First-principles data

1. La-Au-Ga-Al compound LaAu4Ga2Al [R-3m]: r2SCAN formation energy -0.52 eV per atom
2. thallium strontium terbium bromide (TlSrTbBr6) [P-31c]: r2SCAN+rVV10 formation energy -1.94 eV per atom
3. SrTiGe2O7 [C2]: r2SCAN formation energy -2.52 eV per atom
4. potassium sodium actinium chloride (K2NaAcCl6) [P21/c]: r2SCAN+rVV10 formation energy -2.48 eV per atom